At the transition-state theory on HSE06-D3(BJ)//r2SCAN+rVV10 level, MoO2Cl2 adsorbed on a full inhibitor layer of octylphosphonic acid (bound by OctPO3H2 + OH* → PC8H18O3* + H2O; 4.1 per nm²) on amorphous SiO2 with 4.1 OH per nm² (1.45 nm² cell) (remark: not checked against measurements; one patch of a glass that a learned potential made; the slab has a lower form; with estimated vibrations) shows a base-10 logarithm of the rate constant for desorption of the intact molecule in s⁻¹ at 250 °C of 12.2.
According to r2SCAN+rVV10, the reaction [C2H5O]* + MoO2Cl2 → Cl* + [C2H5O]MoO2Cl at a full inhibitor layer of ethanol (bound by EtOH + OH* → C2H5O* + H2O; 3.4 per nm²), less one molecule per cell, on native oxide of molybdenum, modeled as amorphous MoO3 with 4.1 OH per nm² (in-plane cell area 1.46 nm²) (remark: not checked against measurements; one patch of a glass that a learned potential made) has a ΔE_r for non-interacting reactants going to non-interacting products of 0.25 eV.
According to r2SCAN+rVV10, the reaction [C7H5O2]* + Ru(tmm)(CO)3 → [C7H5O2]Ru(tmm)(CO)2* + CO (Ru(tmm)(CO)3 = tricarbonyl(trimethylenemethane)ruthenium) at a full inhibitor layer of benzoic acid (bound by PhCOOH → C7H5O2* + ½ H2; 1.9 per nm²) on clean Ru(0001) surface (in-plane cell area 1.57 nm²) (remark: not checked against measurements) has an adsorbed-product state energy with respect to the isolated reactants of 0.69 eV and a ΔE_r for non-interacting reactants going to non-interacting products of 0.87 eV.
At the transition-state theory on optB88-vdW//r2SCAN+rVV10 level, tetrakis(dimethylamido)hafnium adsorbed on a full inhibitor layer of (tert-butyl)(dimethylamino)dimethylsilane (bound by SiMe2(tBu)(NMe2) → SiC8H20N* + ½ H2; 2.0 per nm²), less one molecule per cell, on clean W(110) surface (in-plane cell area 1.48 nm²) (remark: not checked against measurements; with estimated vibrations) shows a base-10 logarithm of the rate constant for desorption of the intact molecule in s⁻¹ at 150 °C of 11.1.
At the transition-state theory on HSE06-D3(BJ)//r2SCAN+rVV10 level, the reaction MoH(C5H5)2* + H2 → MoH2(C5H5)2* + H* (with that H on an atom that held the fragment, and then MoC10H12 leaves to the gas) on β-Si3N4(0001) with 6.0 OH and 6.0 NH per nm², carrying the product of O-H* + MoCp2H2 → O-MoH(C5H5)2* + H2 (1.50 nm² surface unit cell, gas-phase pressure of 10 Pa) (remark: not checked against measurements; an upper limit; the slab has a lower form) shows a log10 of the net rate per site in s⁻¹ at 150 °C, for this reaction in the absence of competing ones of -13.4, a log10 of the net rate per site in s⁻¹ at 250 °C, for this reaction in the absence of competing ones of -10.3, a log10 of the net rate per site in s⁻¹ at 350 °C, for this reaction in the absence of competing ones of -8.1 and a log10 of the net rate per site in s⁻¹ at 450 °C, for this reaction in the absence of competing ones of -6.6.
At the r2SCAN+rVV10 level, the reaction RuCp2 → C10H9Ru* + H* (by C-H scission; RuCp2 = bis(cyclopentadienyl)ruthenium) on clean NiSi(010) (Pnma setting, b the shortest axis) (in-plane cell area 1.13 nm²) (remark: not checked against measurements; the slab has a lower form) shows an adsorbed-product state energy with respect to the isolated reactants of -1.76 eV.
According to transition-state theory on optB88-vdW//r2SCAN+rVV10, the reaction C4H9O3P* + H* + H2O → BuPO3H2 + OH* at a full inhibitor layer of butylphosphonic acid (bound by BuPO3H2 → PC4H10O3* + H*; 2.8 per nm²) on wurtzite CoO(0001) with 5.7 bridging OH per nm² (a model of native cobalt oxide) (1.40 nm² surface unit cell, gas-phase pressure of 10 Pa) (remark: r2SCAN+rVV10 missed its lab check on layers' densities and losses; a higher saddle may lie on the way; an unconfirmed saddle; this method nearly closes the oxide's gap; with estimated vibrations) has a log10 of the reactive sticking coefficient at 250 °C of -12.3.
According to transition-state theory on HSE06-D3(BJ)//r2SCAN+rVV10, the reaction [C4H9S]* + MoO2Cl2 → Cl* + [C4H9S]MoO2Cl at a full inhibitor layer of butanethiol (bound by BuSH + OH* → C4H9S* + H2O; 5.8 per nm²) on hydroxylated hexagonal La2O3(0001) (10.0 OH/nm²) (1.20 nm² surface unit cell, gas-phase pressure of 10 Pa) (remark: not checked against measurements; from a constrained structure, not a true saddle; in the adsorbed product the ligand only bridges to the surface; other bonds change too; the constraint may raise the top; the slab has a lower form; the surface has many forms, and lower ones may exist; with estimated vibrations) has a log10 of the backward rate constant (s⁻¹) at 400 °C of 10.5.
At the rev-vdW-DF2//r2SCAN+rVV10 level, the reaction Ru(cymene)(chd·H)* + H2 → Ru(chd·H)(H2)* + cymene (with the co-reactant's H-H bond parted) on Ru(cymene)(chd)-dosed a-HfO2, 6.7 OH/nm², i.e. O-H* + Ru(cymene)(chd) → O-Ru(cymene)(chd·H)* (in-plane cell area 1.19 nm²) (remark: not checked against measurements; a lower path may exist; a structure isn't fully relaxed; crowded by its periodic images; one patch of a glass that a learned potential made; the saddle may be that of another motion) shows an activation energy E_a referenced to the adsorbed state of 1.41 eV and a ΔE_TS (vs. separated reactants) of 1.30 eV.
At the transition-state theory on rev-vdW-DF2//r2SCAN+rVV10 level, the reaction Ru(tmm)(CO)3 → Ru(tmm)(CO)2* + CO* (Ru(tmm)(CO)3 = tricarbonyl(trimethylenemethane)ruthenium) at a full inhibitor layer of butanethiol (bound by BuSH → C4H9S* + ½ H2; 6.1 per nm²), less one molecule per cell, on bare Cu(111) (1.48 nm² cell, gas at 10 Pa) (remark: not checked against measurements; from a constrained structure, not a true saddle; the inhibitors move aside, over an unknown barrier; with estimated vibrations) shows a decadic logarithm of the rate coefficient in s⁻¹ for reaction out of the adsorbed state at 250 °C of -16.5.
At the transition-state theory on optB88-vdW//r2SCAN+rVV10 level, the reaction [C3H9O3Si]* + MoCl5 → Cl* + [C3H9O3Si]MoCl4* at a full inhibitor layer of trimethoxy(propyl)silane (bound by Si(nPr)(OMe)3 → SiC6H15O3* + ½ H2; 1.4 per nm²), less one molecule per cell, on clean Co(0001) surface (1.47 nm² surface unit cell, gas-phase pressure of 10 Pa) (remark: not checked against measurements; a higher saddle may lie on the way; an upper limit; its electronic state is in doubt; other bonds change too; with estimated vibrations) shows a log10 of the net rate per site in s⁻¹ at 250 °C, for this reaction in the absence of competing ones of 4.1, a log10 of the net rate per site in s⁻¹ at 400 °C, for this reaction in the absence of competing ones of 4.1 and a log10 of the net rate per site in s⁻¹ at 550 °C, for this reaction in the absence of competing ones of 4.0.
At the transition-state theory on ωB97M-V//r2SCAN+rVV10 level, the reaction Ru(PhEt)(Et-chd·H)* + H2 → Ru(Et-chd·H)(H2)* + PhEt (with further changes of bonds, with the co-reactant's H-H bond parted) on hydroxylated monoclinic ZrO2(-111), with 4.5 bridging OH per nm², carrying the product of O-H* + Ru(PhEt)(Et-chd) → O-Ru(PhEt)(Et-chd·H)* (1.33 nm² surface unit cell, gas-phase pressure of 10 Pa) (remark: not checked against measurements; a lower path may exist; an unconfirmed saddle; other bonds change too; the saddle may be that of another motion; with estimated vibrations) shows a log10 of the net rate per site in s⁻¹ at 150 °C, for this reaction in the absence of competing ones of -11.9, a log10 of the net rate per site in s⁻¹ at 250 °C, for this reaction in the absence of competing ones of -9.1, a log10 of the net rate per site in s⁻¹ at 350 °C, for this reaction in the absence of competing ones of -7.3 and a log10 of the net rate per site in s⁻¹ at 450 °C, for this reaction in the absence of competing ones of -5.9.